Computed values

compound, space group, method, atomic volume [Å³/atom]
PbS2Zn, Pmn2_1, DFT-LDA, 22.8